SiH/Mo(110) adsorption system by r²SCAN+rVV10//rev-vdW-DF2 (remark: the same calculation in rev-vdW-DF2 missed its lab check) → formation energy relative to SiH₄(g) and H₂(g) -1.63 eV